DFT results

- wurtzite AlN with Sr on 8.33% of the cation sites and Ge on 8.33% of the cation sites, stress-free, one quasi-random Al40Sr4Ge4N48 cell: r2SCAN+rVV10 mean Born effective charge of Al (perpendicular to c) 2.56 e, mean Born effective charge of Al (along c) 2.70 e, mean Born effective charge of Sr (perpendicular to c) 2.30 e, mean Born effective charge of Sr (along c) 2.35 e, mean Born effective charge of Ge (perpendicular to c) 3.05 e, mean Born effective charge of Ge (along c) 3.37 e
- wz-AlN:Mg,Sn with 16.7% Mg and 16.7% Sn as percentages of all cation sites, unstressed, disorder represented by a single Al32Mg8Sn8N48 quasirandom cell: r2SCAN+rVV10 mean Born effective charge of Al (perpendicular to c) 2.56 e, mean Born effective charge of Al (along c) 2.67 e, mean Born effective charge of Mg (perpendicular to c) 1.82 e, mean Born effective charge of Mg (along c) 1.98 e, mean Born effective charge of Sn (perpendicular to c) 3.19 e, mean Born effective charge of Sn (along c) 3.49 e
- wurtzite AlN containing 16.7 at.% ytterbium relative to total cations, unstressed, disorder represented by a single Al40Yb8N48 quasirandom cell: r2SCAN+rVV10 mean Born effective charge of Al (perpendicular to c) 2.58 e, mean Born effective charge of Al (along c) 2.70 e, mean Born effective charge of Yb (perpendicular to c) 2.94 e, mean Born effective charge of Yb (along c) 3.23 e, mean Born effective charge of N (perpendicular to c) -2.64 e, mean Born effective charge of N (along c) -2.79 e
- tetragonal (P42/nmc) ZrO2 with Al on 6.25% of the cation sites and compensating vacancies on 1.56% of the O sites, stress-free, one quasi-random Zr30Al2O63 cell: r2SCAN+rVV10 mean Born effective charge of Al 3.24 e, mean Born effective charge of Zr 5.37 e, mean Born effective charge of O -2.66 e
- wurtzite AlN containing 41.7 at.% scandium relative to total cations, (0001) epitaxial film, +3% biaxial strain, alloy modeled by one Al28Sc20N48 SQS: r2SCAN+rVV10 mean Born effective charge of Al (perpendicular to c) 2.67 e, mean Born effective charge of Al (along c) 2.97 e, mean Born effective charge of Sc (perpendicular to c) 3.02 e, mean Born effective charge of Sc (along c) 3.42 e, mean Born effective charge of N (perpendicular to c) -2.82 e, mean Born effective charge of N (along c) -3.15 e
- monoclinic (P21/c) ZrO2 with Al on 3.12% of the cation sites, Y on 3.12% of the cation sites and compensating vacancies on 1.56% of the O sites, stress-free, one quasi-random Zr30AlYO63 cell: r2SCAN+rVV10 mean Born effective charge of Al 3.35 e, mean Born effective charge of Zr 5.26 e, mean Born effective charge of Y 3.96 e, mean Born effective charge of O -2.62 e
- vacancy-compensated Be-doped wurtzite Al0.75Sc0.25N (Be on 12.5% of cation sites, vacancies on 4.17% of N sites), unstressed, disorder represented by a single Al30Sc12Be6N46 quasirandom cell: r2SCAN+rVV10 mean Born effective charge of Al (perpendicular to c) 2.58 e, mean Born effective charge of Al (along c) 2.68 e, mean Born effective charge of Be (perpendicular to c) 1.78 e, mean Born effective charge of Be (along c) 1.70 e, mean Born effective charge of Sc (perpendicular to c) 3.00 e, mean Born effective charge of Sc (along c) 3.31 e
- wurtzite AlN with Ca on 8.33% of the cation sites and Ti on 8.33% of the cation sites, stress-free, one quasi-random Al40Ca4Ti4N48 cell: r2SCAN+rVV10 mean Born effective charge of Al (perpendicular to c) 2.59 e, mean Born effective charge of Al (along c) 2.73 e, mean Born effective charge of Ca (perpendicular to c) 2.17 e, mean Born effective charge of Ca (along c) 2.38 e, mean Born effective charge of Ti (perpendicular to c) 3.46 e, mean Born effective charge of Ti (along c) 3.89 e
- wurtzite Al0.75Sc0.25N with hafnium substituted on 18.8% of cation sites and a compensating cation-vacancy concentration of 6.25% of cation sites, unstressed, disorder represented by a single Al24Sc12Hf9N48 quasirandom cell: r2SCAN+rVV10 mean Born effective charge of Al (perpendicular to c) 2.68 e, mean Born effective charge of Al (along c) 3.00 e, mean Born effective charge of Hf (perpendicular to c) 3.86 e, mean Born effective charge of Hf (along c) 4.73 e, mean Born effective charge of Sc (perpendicular to c) 3.10 e, mean Born effective charge of Sc (along c) 3.58 e
- wz-AlN:Mg,Ti with 16.7% Mg and 16.7% Ti as percentages of all cation sites, (0001) epitaxial film, -1% biaxial strain, alloy modeled by one Al32Mg8Ti8N48 SQS: r2SCAN+rVV10 mean Born effective charge of Al (perpendicular to c) 2.64 e, mean Born effective charge of Al (along c) 2.77 e, mean Born effective charge of Mg (perpendicular to c) 1.87 e, mean Born effective charge of Mg (along c) 2.05 e, mean Born effective charge of Ti (perpendicular to c) 3.44 e, mean Born effective charge of Ti (along c) 3.67 e
- wz-AlN:Be,Sn with 25% Be and 25% Sn as percentages of all cation sites, unstressed, disorder represented by a single Al24Be12Sn12N48 quasirandom cell: r2SCAN+rVV10 mean Born effective charge of Al (perpendicular to c) 2.58 e, mean Born effective charge of Al (along c) 2.69 e, mean Born effective charge of Be (perpendicular to c) 1.84 e, mean Born effective charge of Be (along c) 1.89 e, mean Born effective charge of Sn (perpendicular to c) 3.21 e, mean Born effective charge of Sn (along c) 3.70 e
- wz-AlN:Sr,Si with 12.5% Sr and 12.5% Si as percentages of all cation sites, unstressed, disorder represented by a single Al36Sr6Si6N48 quasirandom cell: r2SCAN+rVV10 mean Born effective charge of Al (perpendicular to c) 2.60 e, mean Born effective charge of Al (along c) 2.71 e, mean Born effective charge of Si (perpendicular to c) 3.10 e, mean Born effective charge of Si (along c) 3.20 e, mean Born effective charge of Sr (perpendicular to c) 2.28 e, mean Born effective charge of Sr (along c) 2.23 e
- wz-AlN:Mg,Hf with 8.33% Mg and 8.33% Hf as percentages of all cation sites, (0001) epitaxial film, +2% biaxial strain, alloy modeled by one Al40Mg4Hf4N48 SQS: r2SCAN+rVV10 mean Born effective charge of Al (perpendicular to c) 2.57 e, mean Born effective charge of Al (along c) 2.76 e, mean Born effective charge of Mg (perpendicular to c) 1.83 e, mean Born effective charge of Mg (along c) 2.08 e, mean Born effective charge of Hf (perpendicular to c) 3.49 e, mean Born effective charge of Hf (along c) 4.16 e
- monoclinic (P21/c) ZrO2 with Al on 12.5% of the cation sites and compensating vacancies on 3.12% of the O sites, with the dopants filling adjacent cation planes in turn, normal to the polar phase's a axis, supercell of Zr28Al4O62, σ_ij = 0 for all components: r2SCAN+rVV10 mean Born effective charge of Al 3.34 e, mean Born effective charge of Zr 5.19 e, mean Born effective charge of O -2.56 e
- Al:Hf0.5Zr0.5O2, monoclinic P21/c, with Al on 6.25% of cation sites, compensating V_O on 1.56% and uncompensated V_O on 3.12% of O sites, unstressed, disorder represented by a single Hf15Zr15Al2O61 quasirandom cell: r2SCAN+rVV10 mean Born effective charge of Al 3.36 e, mean Born effective charge of Hf 5.10 e, mean Born effective charge of Zr 5.02 e, mean Born effective charge of O -2.60 e
- wurtzite Al0.75Sc0.25N with hafnium substituted on 6.25% of cation sites and a compensating cation-vacancy concentration of 2.08% of cation sites, unstressed, disorder represented by a single Al32Sc12Hf3N48 quasirandom cell: r2SCAN+rVV10 mean Born effective charge of Al (perpendicular to c) 2.64 e, mean Born effective charge of Al (along c) 2.76 e, mean Born effective charge of Sc (perpendicular to c) 3.00 e, mean Born effective charge of Sc (along c) 3.37 e, mean Born effective charge of Hf (perpendicular to c) 3.64 e, mean Born effective charge of Hf (along c) 4.55 e
- wurtzite AlN with B on 16.7% of the cation sites and Y on 16.7% of the cation sites, stress-free, one quasi-random Al32B8Y8N48 cell: r2SCAN+rVV10 mean Born effective charge of Al (perpendicular to c) 2.61 e, mean Born effective charge of Al (along c) 2.74 e, mean Born effective charge of B (perpendicular to c) 2.15 e, mean Born effective charge of B (along c) 2.56 e, mean Born effective charge of Y (perpendicular to c) 3.37 e, mean Born effective charge of Y (along c) 3.58 e
- ZrO2:Al,Ta (6.25 and 6.25 cat%, respectively) in the monoclinic P21/c phase, polar-phase (001) in-plane lattice, ε_∥ = 0%, this phase in its lowest-energy epitaxial orientation, single quasirandom Zr28Al2Ta2O64 supercell: r2SCAN+rVV10 mean Born effective charge of Al 3.52 e, mean Born effective charge of Zr 5.28 e, mean Born effective charge of Ta 6.30 e, mean Born effective charge of O -2.62 e
- vacancy-compensated Be-doped wurtzite Al0.67Sc0.33N (Be on 12.5% of cation sites, vacancies on 4.17% of N sites), unstressed, disorder represented by a single Al26Sc16Be6N46 quasirandom cell: r2SCAN+rVV10 mean Born effective charge of Al (perpendicular to c) 2.58 e, mean Born effective charge of Al (along c) 2.76 e, mean Born effective charge of Sc (perpendicular to c) 3.05 e, mean Born effective charge of Sc (along c) 3.27 e, mean Born effective charge of Be (perpendicular to c) 1.72 e, mean Born effective charge of Be (along c) 1.87 e
- wurtzite AlN containing 33.3 at.% scandium relative to total cations, (0001) epitaxial film, -1% biaxial strain, alloy modeled by one Al32Sc16N48 SQS: r2SCAN+rVV10 mean Born effective charge of Al (perpendicular to c) 2.63 e, mean Born effective charge of Al (along c) 2.75 e, mean Born effective charge of Sc (perpendicular to c) 3.01 e, mean Born effective charge of Sc (along c) 3.20 e, mean Born effective charge of N (perpendicular to c) -2.76 e, mean Born effective charge of N (along c) -2.90 e
- wurtzite AlN containing 4.17 at.% lutetium relative to total cations, unstressed, disorder represented by a single Al46Lu2N48 quasirandom cell: r2SCAN+rVV10 mean Born effective charge of Al (perpendicular to c) 2.54 e, mean Born effective charge of Al (along c) 2.69 e, mean Born effective charge of Lu (perpendicular to c) 2.81 e, mean Born effective charge of Lu (along c) 3.05 e, mean Born effective charge of N (perpendicular to c) -2.55 e, mean Born effective charge of N (along c) -2.71 e
- monoclinic (P21/c) ZrO2 with Al on 12.5% of the cation sites and Nb on 12.5% of the cation sites, stress-free, one quasi-random Zr24Al4Nb4O64 cell: r2SCAN+rVV10 mean Born effective charge of Al 3.45 e, mean Born effective charge of Zr 5.30 e, mean Born effective charge of Nb 6.16 e, mean Born effective charge of O -2.59 e
- wurtzite Al0.67Sc0.33N with Ca on 8.33% of the cation sites and Hf on 8.33% of the cation sites, stress-free, one quasi-random Al24Sc16Hf4Ca4N48 cell: r2SCAN+rVV10 mean Born effective charge of Al (perpendicular to c) 2.70 e, mean Born effective charge of Al (along c) 2.76 e, mean Born effective charge of Sc (perpendicular to c) 3.01 e, mean Born effective charge of Sc (along c) 3.32 e, mean Born effective charge of Hf (perpendicular to c) 3.60 e, mean Born effective charge of Hf (along c) 4.33 e
- wz-Al0.75Sc0.25N:Mg,Si with 8.33% Mg and 8.33% Si as percentages of all cation sites, unstressed, disorder represented by a single Al28Sc12Si4Mg4N48 quasirandom cell: r2SCAN+rVV10 mean Born effective charge of Al (perpendicular to c) 2.61 e, mean Born effective charge of Al (along c) 2.74 e, mean Born effective charge of Si (perpendicular to c) 3.22 e, mean Born effective charge of Si (along c) 3.26 e, mean Born effective charge of Sc (perpendicular to c) 2.99 e, mean Born effective charge of Sc (along c) 3.29 e